First-principles data

| compound | symmetry | theory | result |
|---|---|---|---|
| Fe2MnGa | I4/mmm | r²SCAN with spin–orbit coupling | orbital moments (spins along c, Fe) 0.050 μB; orbital moments (spins along c, Mn) 0.010 μB; orbital moments (spins along c, Ga) -0.002 μB; orbital moments (spins along a, Fe) 0.058 μB; orbital moments (spins along a, Mn) 0.017 μB; orbital moments (spins along a, Ga) 0.000 μB |
| Pt6NiMo | C2/m | r²SCAN with spin–orbit coupling | orbital moments (spins along [4 0 −1], Mo) 0.027 μB; orbital moments (spins along [4 0 −1], Ni) 0.049 μB; orbital moments (spins along [0.54 0 1], Mo) 0.017 μB; orbital moments (spins along [0.54 0 1], Ni) 0.023 μB |
| CuNi2Fe | I4/mmm | r²SCAN with spin–orbit coupling | orbital moments (spins along c, Fe) 0.055 μB; orbital moments (spins along a, Fe) 0.053 μB |
| Zn4FeSc | F-43m | r²SCAN with spin–orbit coupling | orbital moments (spins along [1 −1 1], Sc) -0.008 μB; orbital moments (spins along [1 −1 1], Fe) 0.070 μB; orbital moments (spins along [110], Fe) 0.064 μB |
| Co3Sc2Si | R-3m | r²SCAN with spin–orbit coupling | orbital moments (spins along c, Sc) -0.007 μB; orbital moments (spins along c, Si) -0.002 μB; orbital moments (spins along a, Sc) -0.009 μB; orbital moments (spins along a, Si) -0.001 μB |
| Pd7V | I4/mmm | r²SCAN with spin–orbit coupling | orbital moments (spins along [1 −1 0], V) 0.012 μB |
| TcLiNaF6 | P-31c | r²SCAN with spin–orbit coupling | orbital moments (spins along c, Tc) -0.055 μB; orbital moments (spins along c, F) 0.003 μB; orbital moments (spins along [1 −1 0], Tc) -0.050 μB; orbital moments (spins along [1 −1 0], F) 0.003 μB |
| ZrMn2Sr3O9 | P-3m1 | r²SCAN with spin–orbit coupling | orbital moments (spins along c, Mn) -0.015 μB; orbital moments (spins along a, Mn) -0.015 μB |
| Pd8Fe2Ti | C2/m | r²SCAN with spin–orbit coupling | orbital moments (spins along b, Fe) 0.059 μB; orbital moments (spins along [0.47 0 1], Ti) -0.004 μB; orbital moments (spins along [0.47 0 1], Fe) 0.064 μB |
| Cr3Rh | Pm-3n | r²SCAN with spin–orbit coupling | orbital moments (spins along [1 −1 −1], Cr) -0.008 μB; orbital moments (spins along [110], Cr) -0.008 μB |
| Zr4FeAu | P4/mcc | r²SCAN with spin–orbit coupling | orbital moments (spins along a, Fe) 0.024 μB |
| Ru4WV5 | P4/mmm | r²SCAN with spin–orbit coupling | orbital moments (spins along c, W) -0.005 μB; orbital moments (spins along a, W) -0.005 μB |
| MnZnO3 | C2/m | r²SCAN with spin–orbit coupling | orbital moments (spins along [0.15 0 1], Mn) -0.014 μB |
| MnNa3Rb3Br8 | R-3m | r²SCAN with spin–orbit coupling | orbital moments (spins along c, Mn) 0.012 μB; orbital moments (spins along a, Mn) 0.012 μB |
| Ru10MnNb5B4 | P4/m | r²SCAN with spin–orbit coupling | orbital moments (spins along c, Mn) 0.021 μB; orbital moments (spins along a, Mn) 0.021 μB |
| ZnFeHf2 | P4/mmm | r²SCAN with spin–orbit coupling | orbital moments (spins along c, Hf) -0.031 μB; orbital moments (spins along c, Zn) -0.003 μB; orbital moments (spins along [110], Hf) -0.033 μB; orbital moments (spins along [110], Fe) 0.034 μB |
| Al9Fe2Sr | P6/mmm | r²SCAN with spin–orbit coupling | orbital moments (spins along c, Fe) 0.023 μB; orbital moments (spins along a, Fe) 0.031 μB |
| FeLuPoO6 | P-31c | r²SCAN with spin–orbit coupling | orbital moments (spins along [1 0 0.13], Fe) 0.014 μB; orbital moments (spins along [−0.43 0 1], Fe) 0.014 μB |
| Ba2ZnRhO6 | Fm-3m | r²SCAN with spin–orbit coupling | orbital moments (spins along c, Rh) 0.013 μB; orbital moments (spins along a, Rh) 0.014 μB |
| GaPd6Mo | P4/mmm | r²SCAN with spin–orbit coupling | orbital moments (spins along c, Mo) -0.012 μB; orbital moments (spins along a, Mo) -0.020 μB |
| FeRhAu | Cmcm | r²SCAN with spin–orbit coupling | orbital moments (spins along a, Fe) 0.042 μB; orbital moments (spins along a, Rh) 0.057 μB; orbital moments (spins along c, Fe) 0.042 μB; orbital moments (spins along c, Rh) 0.053 μB |
| GaFe8NbTa2 | P3m1 | r²SCAN with spin–orbit coupling | orbital moments (spins along c, Nb) -0.028 μB; orbital moments (spins along c, Ga) -0.003 μB; orbital moments (spins along a, Nb) -0.030 μB; orbital moments (spins along a, Ga) -0.004 μB |
| Fe2Mo2Y | I4/mmm | r²SCAN with spin–orbit coupling | orbital moments (spins along a, Fe) 0.026 μB |
| TcCdCl6 | P-31m | r²SCAN with spin–orbit coupling | orbital moments (spins along [0 0.01 1], Tc) -0.017 μB; orbital moments (spins along [0 1 −0.01], Tc) -0.020 μB |
| FeF4 | P21/c | r²SCAN with spin–orbit coupling | orbital moments (spins along [0.05 0 1], Fe) 0.002 μB; orbital moments (spins along b, Fe) 0.003 μB |
| Al2Ir2FeTi2Mg | P-4m2 | r²SCAN with spin–orbit coupling | orbital moments (spins along c, Fe) 0.065 μB; orbital moments (spins along a, Fe) 0.061 μB |
| ZnCoSrGe2 | I-4m2 | r²SCAN with spin–orbit coupling | orbital moments (spins along [1 −1 0], Co) 0.088 μB |
| CuPd5Fe2 | I4/mmm | r²SCAN with spin–orbit coupling | orbital moments (spins along c, Fe) 0.057 μB; orbital moments (spins along a, Fe) 0.056 μB |
| AlIrFeTa | F-43m | r²SCAN with spin–orbit coupling | orbital moments (spins along c, Fe) 0.042 μB; orbital moments (spins along c, Ir) 0.025 μB; orbital moments (spins along a, Fe) 0.033 μB; orbital moments (spins along a, Ir) 0.010 μB |
| AuPd6Ni2 | C2/m | r²SCAN with spin–orbit coupling | orbital moments (spins along b, Ni) 0.072 μB; orbital moments (spins along [0.01 0 1], Ni) 0.071 μB; orbital moments (spins along [0.01 0 1], Au) 0.017 μB |
| MnNi6Zn2 | Fmmm | r²SCAN with spin–orbit coupling | orbital moments (spins along c, Mn) 0.018 μB; orbital moments (spins along a, Mn) 0.019 μB |
| Zn2VTi | P4/mmm | r²SCAN with spin–orbit coupling | orbital moments (spins along [1 −1 0], Ti) -0.011 μB; orbital moments (spins along [1 −1 0], V) -0.025 μB |